Calculated properties

Task: estimate the DFT (PBEsol) result for ordered Ta0.75Nb0.25FeCoGa (P-43m).
Answer: density of states within about 0.4 eV of the Fermi energy 0.617 states/eV per atom, degree of spin polarisation around E_F 50.12 % and largest local spin magnetic moment μ_spin 0.572 μ_B

Q: What does DFT (PBEsol) give for PtNiAl2 (P4/mmm) (P4/mmm order with 33% unlike pairs)?
A: The density of states within about 0.4 eV of the Fermi energy is 0.415 states/eV per atom.

Task: estimate the v2-sregTM result for Zr4NiIn (P4/mcc) (pressure: 6 GPa).
Answer: density of states within about 0.4 eV of the Fermi energy 1.303 states/eV per atom

Q: What does DFT-LDA give for Ta3As2 (P4/m) (using the V3As2 cell parameters)?
A: The density of states within about 0.4 eV of the Fermi energy is 0.439 states/eV per atom.

Q: What does DFT-LDA give for CoTi2O4 (Fd-3m)?
A: The density of states within about 0.4 eV of the Fermi energy is 0.851 states/eV per atom, the degree of spin polarisation around E_F is -57.66 % and the largest local spin magnetic moment μ_spin is 2.029 μ_B.

Task: estimate the DFT (PBEsol) result for ordered Hf1.5Zr0.5CS (P-6m2) (P-6m2 ordered phase, 15% dissimilar pairs).
Answer: density of states within about 0.4 eV of the Fermi energy 0.199 states/eV per atom and energy relative to the P3m1 ordering 0.957 meV/atom

Task: estimate the SOGGA11 result for TiHf2VO8 (C222) (using the TiHf2NbO8 cell parameters).
Answer: density of states within about 0.4 eV of the Fermi energy 0.307 states/eV per atom, degree of spin polarisation around E_F 91.18 % and largest local spin magnetic moment μ_spin 0.922 μ_B

Task: estimate the vdW-DF3-opt1 result for Co6Al5Ga3 (Pm) (Pm order with 42% unlike pairs).
Answer: density of states within about 0.4 eV of the Fermi energy 0.691 states/eV per atom

Task: estimate the rev-vdW-DF2 result for InGa6N4As3 (R3m) (ε_biax = -1% in the (0001) plane).
Answer: density of states within about 0.4 eV of the Fermi energy 0.117 states/eV per atom

Task: estimate the DFT (PBEsol) result for Mn3Co2PtIr2 (Fmm2) (remark: not the ground state).
Answer: density of states within about 0.4 eV of the Fermi energy 1.116 states/eV per atom and largest local spin magnetic moment μ_spin 2.595 μ_B

Task: estimate the DFT (PBEsol) result for Cr8N (P4_2/mnm).
Answer: density of states within about 0.4 eV of the Fermi energy 0.978 states/eV per atom, Hill-averaged shear modulus G_H 121.3 GPa, Hill Young's modulus E_H 318.4 GPa, single-crystal elastic constant C11 434.4 GPa, single-crystal elastic constant C12 237.8 GPa and single-crystal elastic constant C13 178.6 GPa

Q: What does DFT (PBEsol) give for Pd8AuGe2 (C2/m)?
A: The density of states within about 0.4 eV of the Fermi energy is 0.486 states/eV per atom.

Task: estimate the r2SCAN meta-GGA result for Pd8Cu3 (C2/m).
Answer: density of states within about 0.4 eV of the Fermi energy 1.184 states/eV per atom

Q: What does BEEF-vdW give for ordered Sr0.5Ca0.5Se2 (C2/m)?
A: The density of states within about 0.4 eV of the Fermi energy is 0.356 states/eV per atom.

Q: What does r2SCAN+SOC give for ordered CaNbSn0.5Ge0.5 (Cmcm) ([010] axis strained uniaxially by -0.5%)?
A: The density of states within about 0.4 eV of the Fermi energy is 0.613 states/eV per atom.

Q: What does DFT (PBEsol) give for Fe2MnNiGe8 (Immm)?
A: The density of states within about 0.4 eV of the Fermi energy is 0.460 states/eV per atom, the degree of spin polarisation around E_F is 10.29 % and the largest local spin magnetic moment μ_spin is 0.782 μ_B.

Task: estimate the HISS result for FePtNi14 (Amm2) (ε_biax = -0.75% in the (100) plane).
Answer: density of states within about 0.4 eV of the Fermi energy 0.216 states/eV per atom, degree of spin polarisation around E_F -2.68 % and largest local spin magnetic moment μ_spin 3.367 μ_B

Q: What does BEEF-vdW give for IrCo11 (P-62m)?
A: The density of states within about 0.4 eV of the Fermi energy is 1.066 states/eV per atom, the degree of spin polarisation around E_F is -52.25 % and the largest local spin magnetic moment μ_spin is 1.715 μ_B.

Q: What does HSE12s give for FeCoMn (Pnma) ([010] axis strained uniaxially by +2%)?
A: The density of states within about 0.4 eV of the Fermi energy is 0.618 states/eV per atom, the E_strained − E_unstrained is 3.319 meV/atom and the σ (uniaxial, tension positive) is 4.970 GPa.

Q: What does DFT (PBEsol) give for TiCoGe (Pnma)?
A: The density of states within about 0.4 eV of the Fermi energy is 0.769 states/eV per atom.

Q: What does r2SCAN meta-GGA give for Nb6MoCo5 (Immm)?
A: The density of states within about 0.4 eV of the Fermi energy is 0.545 states/eV per atom, the degree of spin polarisation around E_F is 38.96 % and the largest local spin magnetic moment μ_spin is 1.704 μ_B.

Q: What does HSEsol give for Mo5Ge3 (I4/mcm) (-2.25% uniaxial strain along [110])?
A: The density of states within about 0.4 eV of the Fermi energy is 0.503 states/eV per atom.

Task: estimate the r2SCAN meta-GGA result for Nb3Mn8Zn (P3m1) (remark: doubtful: the average over energy may be far from the value at the Fermi level itself, and can even change the other way).
Answer: density of states within about 0.4 eV of the Fermi energy 1.063 states/eV per atom

Task: estimate the r2SCAN meta-GGA result for Ta5CoRu5Pt (Imm2) (+6.75% shear, axes [010] and [001]).
Answer: density of states within about 0.4 eV of the Fermi energy 0.688 states/eV per atom, E_strained − E_unstrained 23.09 meV/atom and shearing stress (τ) 7.332 GPa